Simulation summary

Mo1 S4 V1 (space group P6̄m2, no. 187); LDA (remark: doubtful: it includes the strain energy of another functional's geometry); heat of formation: -1.07 eV per atom
Cu1 Pd1 Sn1 (space group I4/mmm, no. 139); PBEsol; volume per atom: 16.3 Å3/atom